DFT results

According to PBE+D3(BJ), a 2D slab of WTaSe4 (space group Cm) (number of layers: 1) has an electronic density of states near the Fermi level (within about 0.2 eV) of 0.562 states/eV per atom.

According to r2SCAN, D011 Al3Ni(010) surface (3.7-Å-thick slab) has an electronic density of states near the Fermi level (within about 0.2 eV) of 0.789 states/eV per atom.

According to PBEsol, FeB-type MnB (space group Pnma) has an electronic density of states near the Fermi level (within about 0.2 eV) of 0.619 states/eV per atom, a spin polarisation of the electronic states near the Fermi level of 31.93 % and a maximum atom-resolved spin moment of 1.777 μB.

At the r2SCAN level, the (110) surface of IrRhAl2 (space group P4/mmm) (10.5 Å film) shows an electronic density of states near the Fermi level (within about 0.2 eV) of 0.348 states/eV per atom.

According to PBE, Sn2Hf(0001) surface (space group P6_222) (7.7-Å-thick slab) has an electronic density of states near the Fermi level (within about 0.2 eV) of 0.945 states/eV per atom.

According to PBE, the (100) surface of Ta2NbAl9 (space group C2/m) (13.6 Å film) has an electronic density of states near the Fermi level (within about 0.2 eV) of 0.396 states/eV per atom.

According to r2SCAN, Sn2CuCoNb2(11-20) surface (space group P3m1) (6.5-Å-thick slab) has an electronic density of states near the Fermi level (within about 0.2 eV) of 0.755 states/eV per atom.

At the vdW-DF2 level, Pt2Si(10-10) surface (space group P-62m) (5.6-Å-thick slab) shows an electronic density of states near the Fermi level (within about 0.2 eV) of 0.410 states/eV per atom.

At the PBEsol level, SnRh2Ir(100) surface (space group I4/mmm) (5.9-Å-thick slab) shows an electronic density of states near the Fermi level (within about 0.2 eV) of 0.898 states/eV per atom.

At the r2SCAN+D3(BJ) level, a 2D slab of TaHfTe4 (space group P2/m) (number of layers: 1) shows an electronic density of states near the Fermi level (within about 0.2 eV) of 0.464 states/eV per atom.

According to PBEsol, HfWFe2 (space group P4/mmm) has an electronic density of states near the Fermi level (within about 0.2 eV) of 0.792 states/eV per atom, a mean carrier speed at the Fermi energy of 3.179 10⁵ m/s, a spin polarisation of the electronic states near the Fermi level of 62.72 % and a maximum atom-resolved spin moment of 1.123 μB.

According to PBE, GaSe(10-10) surface (space group P6_3/mmc) (9.8-Å-thick slab) has an electronic density of states near the Fermi level (within about 0.2 eV) of 0.295 states/eV per atom.